Task: estimate the PET-OMat-S+D3(BJ) (machine-learned potential) result for TiVO3 (space group R3c) (-2% biaxial strain in the (10-10) plane).
Answer: elastic strain energy 6.892 meV atom⁻¹ and average in-plane stress (σxx + σyy)/2 (tensile > 0) -5.201 GPa

Q: What does rigid-ion Morse (force field) give for ilmenite-type MnSnO3 (space group R-3) ([11-20], [0001] shear strain component = +1.5%) (remark: not the ground state)?
A: The elastic strain energy is 0.439 meV atom⁻¹ and the shear stress is 0.772 GPa.

Q: What does DFT-PBEsol give for Pb1 Se1 Sn1 Te1 (space group P4/mmm) (uniaxially strained by -2% along [110])?
A: The elastic strain energy is 5.598 meV atom⁻¹ and the uniaxial stress (tension positive) is -3.026 GPa.

Task: estimate the PET-MAD-S 1.6+D3(BJ) (machine-learned potential) result for HgZn5Te6 (mercury zinc telluride) (space group Cm) (-3% equibiaxial strain in (100)).
Answer: elastic strain energy 16.65 meV atom⁻¹ and average in-plane stress (σxx + σyy)/2 (tensile > 0) -3.138 GPa

Q: What does AM05 give for cubic BaZrO3 (space group Pm-3m) (-1.5% biaxial strain in the (001) plane)?
A: The elastic strain energy is 7.567 meV atom⁻¹ and the average in-plane stress (σxx + σyy)/2 (tensile > 0) is -5.747 GPa.

Task: estimate the MACE-MPA-0 (machine-learned potential) result for ordered Cd0.25Hg0.25Zn0.5S (space group P3m1) (-1% equibiaxial strain in (0001)).
Answer: elastic strain energy 1.478 meV atom⁻¹ and average in-plane stress (σxx + σyy)/2 (tensile > 0) -1.030 GPa

Q: What does PET-OMAD-S (machine-learned potential) give for ordered Cd0.5Zn0.5S0.75Se0.25 (space group P3m1) (+3% equibiaxial strain in (0001), other strain components zero)?
A: The elastic strain energy is 16.16 meV atom⁻¹ and the average in-plane stress (σxx + σyy)/2 (tensile > 0) is 3.562 GPa.

Q: What does PET-OMAD-S (machine-learned potential) give for WSiC2 (space group Cm) (+1% uniaxial strain along [100])?
A: The elastic strain energy is 1.006 meV atom⁻¹ and the uniaxial stress (tension positive) is 2.851 GPa.

Q: What does PET-MAD-S 1.6 (machine-learned potential) give for Br2 Cl1 Cs1 Sc1 (space group P4/mmm) (+0.75% equibiaxial strain in (110))?
A: The elastic strain energy is 0.597 meV atom⁻¹ and the average in-plane stress (σxx + σyy)/2 (tensile > 0) is 0.412 GPa.

Task: estimate the rigid-ion Morse (force field) result for Al2TiO5 (aluminum titanium oxide) (space group Cmc21) (uniaxially strained by +1% along [010]).
Answer: elastic strain energy 0.838 meV atom⁻¹ and uniaxial stress (tension positive) 2.631 GPa

Q: What does CHGNet 0.3.0 (machine-learned potential) give for M'-type DyTaO4 (-3% [010] uniaxial strain, lateral dimensions fixed) (remark: not the ground state)?
A: The elastic strain energy is 5.288 meV atom⁻¹ and the uniaxial stress (tension positive) is -4.855 GPa.

Q: What does SevenNet-l3i5 (machine-learned potential) give for MoP (molybdenum phosphide) (space group P63/mmc) (+3% equibiaxial strain in (0001))?
A: The elastic strain energy is 8.107 meV atom⁻¹ and the average in-plane stress (σxx + σyy)/2 (tensile > 0) is 2.942 GPa.

Q: What does PET-MAD-S 1.6 (machine-learned potential) give for RbRu2Ge2 (rubidium ruthenium germanide) (space group Fddd) (-1% equibiaxial strain in (100))?
A: The elastic strain energy is 1.896 meV atom⁻¹ and the average in-plane stress (σxx + σyy)/2 (tensile > 0) is -1.391 GPa.

Q: What does PET-OMat-S (machine-learned potential) give for α-ThSi2-type SrSi2 (+3% equibiaxial strain in (110))?
A: The elastic strain energy is 15.31 meV atom⁻¹ and the average in-plane stress (σxx + σyy)/2 (tensile > 0) is 3.477 GPa.

Q: What does DFT-PBE give for ordered In0.25Al0.75Sb (space group Pmm2) (-1.5% equibiaxial strain in (100))?
A: The elastic strain energy is 4.328 meV atom⁻¹ and the average in-plane stress (σxx + σyy)/2 (tensile > 0) is -1.470 GPa.

Task: estimate the PET-OMat-S (machine-learned potential) result for Cd2 Cl1 P1 (space group R3m) (+1.6% equibiaxial strain in (0001)).
Answer: elastic strain energy 4.181 meV atom⁻¹ and average in-plane stress (σxx + σyy)/2 (tensile > 0) 1.365 GPa

Task: estimate the PBE+D3(BJ) result for Hf2TiSe6 (hafnium titanium selenide) (space group P-3m1) (+2.4% equibiaxial strain in (11-20)).
Answer: elastic strain energy 6.260 meV atom⁻¹ and average in-plane stress (σxx + σyy)/2 (tensile > 0) 1.834 GPa

Task: estimate the PET-MAD-S 1.6 (machine-learned potential) result for kappa-Co3AlC (space group Pm-3m) (+1.5% shear strain between [110] and [001]).
Answer: elastic strain energy 0.668 meV atom⁻¹ and shear stress 1.499 GPa

Task: estimate the SevenNet-l3i5 (machine-learned potential) result for the Co-Pd compound Co5Pd3 (space group Pm) (+0.5% equibiaxial strain in (100)).
Answer: elastic strain energy 0.494 meV atom⁻¹ and average in-plane stress (σxx + σyy)/2 (tensile > 0) 1.190 GPa

Q: What does CHGNet 0.3.0+D3(BJ) (machine-learned potential) give for Ba1 Eu1 Hf1 O6 Ti1 (space group F-43m) (-3% equibiaxial strain in (001), other strain components zero)?
A: The elastic strain energy is 34.53 meV atom⁻¹ and the average in-plane stress (σxx + σyy)/2 (tensile > 0) is -15.29 GPa.

Q: What does DFT-PBE give for cuprite Cu2O (+1.5% equibiaxial strain in (001))?
A: The elastic strain energy is 0.864 meV atom⁻¹.

Q: What does rigid-ion Morse (force field) give for TiSiO4 (space group Cmmm) (+0.8% uniaxial strain along [100])?
A: The elastic strain energy is 0.605 meV atom⁻¹ and the uniaxial stress (tension positive) is 2.522 GPa.

Task: estimate the non-SCC DFTB (tight binding) result for orthorhombic tridymite (SiO2) (space group C2221) (uniaxially strained by -3% along [010]).
Answer: elastic strain energy 2.406 meV atom⁻¹ and uniaxial stress (tension positive) -1.596 GPa

Q: What does MACE-MPA-0 (machine-learned potential) give for La2RuCuSb4 (space group P-4m2) (+1% biaxial strain in the (100) plane)?
A: The elastic strain energy is 1.359 meV atom⁻¹ and the average in-plane stress (σxx + σyy)/2 (tensile > 0) is 0.849 GPa.

Q: What does DFT-r2SCAN give for Ge1 Hf1 O4 (space group I41/a) ([100], [001] shear strain component = +6.75%)?
A: The elastic strain energy is 12.32 meV atom⁻¹ and the shear stress is 5.599 GPa.

Q: What does PET-OMat-S (machine-learned potential) give for MnNiF4 (manganese nickel fluoride) (space group Cmmm) (-1% equibiaxial strain in (001))?
A: The elastic strain energy is 1.136 meV atom⁻¹ and the average in-plane stress (σxx + σyy)/2 (tensile > 0) is -1.462 GPa.

Task: estimate the DFT-PBEsol result for La2Au4CdGe (lanthanum gold cadmium germanide) (space group R-3m) (+0.8% equibiaxial strain in (10-10)).
Answer: elastic strain energy 0.460 meV atom⁻¹ and average in-plane stress (σxx + σyy)/2 (tensile > 0) 0.555 GPa

Q: What does PET-OMAD-S (machine-learned potential) give for Ge1 Si2 (space group Imm2) (+1.6% equibiaxial strain in (001))?
A: The elastic strain energy is 4.221 meV atom⁻¹ and the average in-plane stress (σxx + σyy)/2 (tensile > 0) is 1.990 GPa.

Q: What does DFT-PBE give for trigonal Te (uniaxially strained by -1.2% along [1-100])?
A: The elastic strain energy is 0.331 meV atom⁻¹ and the uniaxial stress (tension positive) is -0.233 GPa.

Task: estimate the PET-OMAD-S (machine-learned potential) result for ScAl5N6 (scandium aluminum nitride) (space group R3) (+3% equibiaxial strain in (11-20)).
Answer: elastic strain energy 18.17 meV atom⁻¹ and average in-plane stress (σxx + σyy)/2 (tensile > 0) 8.732 GPa

Q: What does MACE-MPA-0 (machine-learned potential) give for MgCd2ZnO4 (space group Amm2) (-2.4% biaxial strain in the (001) plane)?
A: The elastic strain energy is 4.097 meV atom⁻¹ and the average in-plane stress (σxx + σyy)/2 (tensile > 0) is -1.919 GPa.

Task: estimate the SevenNet-0 (machine-learned potential) result for MgBi2TiO6 (magnesium bismuth titanium oxide) (space group R-3) (+0.5% equibiaxial strain in (0001)).
Answer: elastic strain energy 0.474 meV atom⁻¹ and average in-plane stress (σxx + σyy)/2 (tensile > 0) 1.176 GPa